Calculated properties

At the r2SCAN level, a nanosheet of ordered Hf0.6Zr0.4S2 (+1.5% uniaxial strain along a shortest lattice vector, other dimensions held) shows an ionization potential of 6.77 eV. At the PBE level, a nanosheet of GeSb2Te4 (+4% uniaxial strain along a shortest lattice vector) (remark: doubtful) shows an ionization potential of 4.64 eV. At the PBEsol level, a nanosheet of HAlO2 (+2.4% uniaxial strain in its plane, at right angles to a shortest lattice vector, other dimensions held) shows an ionization potential of 5.81 eV. According to HSE06@PBE, a nanosheet of ordered In0.75Ga0.25Se0.75S0.25 has an ionization potential of 6.48 eV. According to HSE03, a nanosheet of AsSbSe2Te has an ionization potential of 5.47 eV. According to PBE, a nanosheet of VReS4 (+1.5% uniaxial strain along a shortest lattice vector) has an ionization potential of 5.63 eV. According to HSE06@PBE, a nanosheet of ZnO (+0.75% biaxial strain in its plane) has an ionization potential of 5.64 eV. At the PBE level, a sheet of MoO3 (+1.6% biaxial strain in its plane) shows an ionization potential of 8.60 eV.